Simulation summary

| Crystal | System | Theory | Remark | Result |
|---|---|---|---|---|
| amorphous In-Ga-Zn oxide (In:Ga:Zn = 2:1:3) | Zn atom (bonded to 4 O at 1.97 to 2.07 Å), defect-free, quenched sample 7 | HSE06 on r2SCAN geometries | such values missed their lab check; a learned potential made the glass | quadrupole coupling C_Q of ⁶⁷Zn -17.7 MHz |
| amorphous indium gallium zinc oxide with an atomic ratio of In:Ga:Zn = 1:3:2 | Zn atom (bonded to 4 O; 3.74 Å from the defect) at interstitial H (charge -1; as a hydroxyl; nearest metals Ga at 2.4 Å, Zn at 2.5 Å, In at 2.6 Å, Zn at 2.8 Å and Zn at 2.8 Å) | LAK on r2SCAN geometries | such values missed their lab check; a learned potential made the glass; metals trap two of the electrons, and in HSE06 such forms are almost never as stable as charge +1 | quadrupole coupling C_Q of ⁶⁷Zn 50.8 MHz |
| amorphous In-Zn oxide (In:Zn = 1:5) | Zn atom (bonded to 5 O; 3.38 Å from the defect) at an O vacancy (charge 0; the missing O was bonded to 2 In and 2 Zn; nearest metals In at 1.5 Å, Zn at 2.0 Å, In at 2.5 Å, Zn at 2.5 Å and Zn at 3.3 Å) | HSE06 on r2SCAN geometries | such values missed their lab check; a learned potential made the glass; includes a lasting rearrangement of the glass | quadrupole coupling C_Q of ⁶⁷Zn -21.7 MHz |
| non-crystalline Ga-Zn oxide of metal composition Ga:Zn = 1:5 | Zn atom (bonded to 4 O; 3.86 Å from the defect) at an O vacancy holding one H (charge +1; as H on metal; the missing O was bonded to 4 Zn; nearest metals Zn at 1.6 Å, Zn at 2.0 Å, Zn at 2.1 Å, Zn at 2.9 Å and Zn at 3.5 Å) | HSE06 on r2SCAN geometries | such values missed their lab check; a learned potential made the glass | quadrupole coupling C_Q of ⁶⁷Zn 20.3 MHz |
| amorphous In-Ga-Zn oxide (In:Ga:Zn = 1:3:6) | Zn atom (neighbours O at 1.93, 2.00 and 2.01 Å; H at 1.64 Å; nearest metal Zn at 2.93 Å; 1.64 Å from the defect) at an O vacancy holding one H (charge +1; as H on metal; the missing O was bonded to 4 Zn; nearest metals Zn at 1.8 Å, Zn at 2.1 Å, Zn at 2.7 Å, Zn at 2.8 Å and Ga at 3.5 Å) | LAK on r2SCAN geometries | such values missed their lab check; a learned potential made the glass | quadrupole coupling C_Q of ⁶⁷Zn -13.6 MHz; field-gradient asymmetry η 0.33 |
| amorphous indium gallium zinc oxide with an atomic ratio of In:Ga:Zn = 1:1:2 | Zn atom (bonded to 4 O; 3.53 Å from the defect) at an O vacancy holding one H (charge -1; as H on metal; the missing O was bonded to 1 In and 3 Zn; nearest metals Zn at 1.7 Å, In at 1.8 Å, Zn at 2.2 Å, Zn at 2.5 Å and Zn at 3.5 Å) | HSE06 on r2SCAN geometries | such values missed their lab check; a learned potential made the glass; it may ionize in a larger cell; metals trap two of the electrons, and in HSE06 such forms are almost never as stable as charge +1 | quadrupole coupling C_Q of ⁶⁷Zn -15.8 MHz |
| non-crystalline Ga-Zn oxide of metal composition Ga:Zn = 1:2 | Zn atom (bonded to 4 O at 1.91 to 2.06 Å) (the highest in coupling of 3 such), quenched, defect-free, sample ID 4 | r2SCAN | such values missed their lab check; a learned potential made the glass | quadrupole coupling C_Q of ⁶⁷Zn 21.3 MHz; field-gradient asymmetry η 0.11 |
| amorphous Ga-Zn oxide (Ga:Zn = 2:1) | Zn atom (bonded to 5 O; to 6 O without the defect; 2.97 Å from the defect) at an O vacancy with one H 2.5 Å away (charge -1; as H on metal; the missing O was bonded to 2 Ga and 2 Zn; the metals nearest to the vacant site are Zn at 1.6 Å, Ga at 2.1 Å, Ga at 2.2 Å, Zn at 2.4 Å and Ga at 3.6 Å) | LAK on r2SCAN geometries | such values missed their lab check; a learned potential made the glass; metals trap two of the electrons | quadrupole coupling C_Q of ⁶⁷Zn 22.0 MHz |
| non-crystalline In-Zn oxide of metal composition In:Zn = 1:1 | Zn atom (bonded to 4 O; 3.18 Å from the defect) at an O vacancy (charge +2; the missing O was bonded to 4 In; nearest metals In at 2.2 Å, In at 2.3 Å, In at 2.4 Å, In at 2.8 Å and Zn at 3.2 Å) | HSE06 on r2SCAN geometries | such values missed their lab check; a learned potential made the glass | quadrupole coupling C_Q of ⁶⁷Zn 33.9 MHz |
| amorphous In-Ga-Zn oxide (In:Ga:Zn = 1:4:1) | Zn atom (bonded to 3 O and 1 H; to 4 O without the defect; 1.92 Å from the defect) at an O vacancy holding one H (charge -1; as H on metal; the missing O was bonded to 1 In, 2 Ga and 1 Zn; nearest metals Zn at 2.1 Å, In at 2.2 Å, Ga at 2.2 Å, Ga at 2.8 Å and Zn at 3.1 Å) | HSE06 on r2SCAN geometries | such values missed their lab check; a learned potential made the glass; it may ionize in a larger cell; metals trap two of the electrons, and in HSE06 such forms are almost never as stable as charge +1 | quadrupole coupling C_Q of ⁶⁷Zn 19.2 MHz |
| non-crystalline In-Zn oxide of metal composition In:Zn = 1:3 | Zn atom (with a share of the trapped electrons; neighbours O at 1.95 and 1.96 Å; nearest metal In at 2.72 Å; 1.53 Å from the defect) at an O vacancy with one H 3.5 Å away (charge -1; as H on metal; the missing O was bonded to 1 In and 3 Zn; the metals nearest to the vacant site are Zn at 1.5 Å, Zn at 2.0 Å, Zn at 2.1 Å, In at 2.1 Å and In at 3.5 Å) | HSE06 on r2SCAN geometries | such values missed their lab check; a learned potential made the glass; it may ionize in a larger cell; metals trap two of the electrons, and in HSE06 such forms are almost never as stable as charge +1 | quadrupole coupling C_Q of ⁶⁷Zn 42.3 MHz; field-gradient asymmetry η 0.26 |
| amorphous Ga-Zn oxide (Ga:Zn = 1:1) | Zn atom (bonded to 4 O at 1.88 to 2.20 Å), defect-free, quenched sample 8 | HSE06 on r2SCAN geometries | such values missed their lab check; a learned potential made the glass | quadrupole coupling C_Q of ⁶⁷Zn 31.6 MHz |
| amorphous In-Ga-Zn oxide (In:Ga:Zn = 3:2:1) | Zn atom (bonded to 5 O; 3.95 Å from the defect) at an O vacancy with one H 6.8 Å away (charge +1; as H on metal; the missing O was bonded to 2 In, 1 Ga and 1 Zn; the metals nearest to the vacant site are Zn at 1.9 Å, In at 1.9 Å, Ga at 2.3 Å, In at 2.5 Å and In at 3.4 Å) | HSE06 on r2SCAN geometries | such values missed their lab check; a learned potential made the glass; includes a lasting rearrangement of the glass | quadrupole coupling C_Q of ⁶⁷Zn -25.4 MHz |
| non-crystalline In-Zn oxide of metal composition In:Zn = 2:1 | Zn atom (bonded to 4 O; 2.96 Å from the defect) at an O vacancy holding two H (charge +2; as one H on metal and a hydroxyl; the missing O was bonded to 1 In and 2 Zn; nearest metals Zn at 1.7 Å, In at 2.1 Å, Zn at 2.5 Å, In at 3.4 Å and In at 3.5 Å) | LAK on r2SCAN geometries | such values missed their lab check; a learned potential made the glass | quadrupole coupling C_Q of ⁶⁷Zn -26.9 MHz |
| amorphous indium gallium zinc oxide with an atomic ratio of In:Ga:Zn = 2:1:1 | Zn atom (bonded to 4 O; to 5 O without the defect; 3.64 Å from the defect) at an O vacancy holding one H (charge -1; as H on metal; the missing O was bonded to 1 In, 1 Ga and 1 Zn; nearest metals Zn at 1.5 Å, Ga at 1.8 Å, In at 2.0 Å, Ga at 2.7 Å and Zn at 3.5 Å) | HSE06 on r2SCAN geometries | such values missed their lab check; a learned potential made the glass; the structure isn't a minimum in HSE06; it may ionize in a larger cell; metals trap two of the electrons, and in HSE06 such forms are almost never as stable as charge +1 | quadrupole coupling C_Q of ⁶⁷Zn -26.0 MHz |
| amorphous indium gallium zinc oxide with an atomic ratio of In:Ga:Zn = 4:1:1 | Zn atom (bonded to 4 O; to 5 O without the defect; 2.39 Å from the defect) at an O vacancy (charge 0; the missing O was bonded to 3 In and 2 Zn; nearest metals In at 1.5 Å, In at 2.3 Å, In at 2.4 Å, Zn at 2.4 Å and Zn at 2.5 Å) | HSE06 on r2SCAN geometries | such values missed their lab check; a learned potential made the glass | quadrupole coupling C_Q of ⁶⁷Zn 19.0 MHz |
| non-crystalline In-Zn oxide of metal composition In:Zn = 1:2 | Zn atom (bonded to 4 O at 1.91 to 2.22 Å), quenched, defect-free, sample ID 7 | HSE06 on r2SCAN geometries | such values missed their lab check; a learned potential made the glass | quadrupole coupling C_Q of ⁶⁷Zn 24.4 MHz |
| amorphous indium gallium zinc oxide with an atomic ratio of In:Ga:Zn = 5:1:3 | Zn atom (bonded to 4 O; 3.53 Å from the defect) at an O vacancy holding one H (charge -1; as H on metal; the missing O was bonded to 2 In and 2 Zn; nearest metals In at 1.6 Å, In at 2.0 Å, Zn at 2.1 Å, Zn at 3.2 Å and Zn at 3.5 Å) | HSE06 on r2SCAN geometries | such values missed their lab check; a learned potential made the glass; metals trap two of the electrons, and in HSE06 such forms are almost never as stable as charge +1 | quadrupole coupling C_Q of ⁶⁷Zn 28.6 MHz |
| amorphous Ga-Zn oxide (Ga:Zn = 5:1) | Zn atom (bonded to 6 O at 1.93 to 2.41 Å), defect-free, quenched sample 3 | HSE06 on r2SCAN geometries | such values missed their lab check; a learned potential made the glass | quadrupole coupling C_Q of ⁶⁷Zn -22.9 MHz |
| amorphous indium gallium zinc oxide with an atomic ratio of In:Ga:Zn = 3:1:2 | Zn atom (bonded to 3 O; to 4 O without the defect; 2.76 Å from the defect) at an O vacancy holding two H (charge 0; as two H on metals; the missing O was bonded to 2 In, 1 Ga and 1 Zn; nearest metals In at 2.0 Å, In at 2.2 Å, Ga at 2.3 Å, Zn at 2.8 Å and Ga at 3.3 Å) | HSE06 on r2SCAN geometries | such values missed their lab check; a learned potential made the glass; includes a lasting rearrangement of the glass | quadrupole coupling C_Q of ⁶⁷Zn 49.0 MHz |
| InGaZnO4 in a low-density amorphous state at 5.53 g/cm³ | Zn atom (bonded to 5 O; 2.46 Å from the defect) at two interstitial H from a split H2 (charge 0; as one H on metal and a hydroxyl; the metals nearest to either H are Zn at 1.6 Å, Ga at 2.4 Å, Zn at 2.5 Å, Ga at 2.6 Å and Zn at 2.7 Å) | LAK on r2SCAN geometries | such values missed their lab check; a learned potential made the glass | quadrupole coupling C_Q of ⁶⁷Zn -16.5 MHz |
| amorphous In-Ga-Zn oxide (In:Ga:Zn = 5:1:6) | Zn atom (bonded to 3 O and 1 H; to 4 O without the defect; 1.76 Å from the defect) at an O vacancy holding two H (charge 0; as two H on metals; the missing O was bonded to 1 In and 2 Zn; nearest metals Zn at 1.9 Å, In at 2.1 Å, Zn at 2.1 Å, Zn at 2.8 Å and Zn at 3.0 Å) | r2SCAN | such values missed their lab check; a learned potential made the glass; includes a lasting rearrangement of the glass | quadrupole coupling C_Q of ⁶⁷Zn -39.4 MHz; field-gradient asymmetry η 0.10 |
| amorphous In-Ga-Zn oxide (In:Ga:Zn = 2:1:2) | Zn atom (bonded to 4 O at 1.98 to 2.11 Å), defect-free, quenched sample 6 | HSE06 on r2SCAN geometries | such values missed their lab check; a learned potential made the glass | quadrupole coupling C_Q of ⁶⁷Zn 26.5 MHz |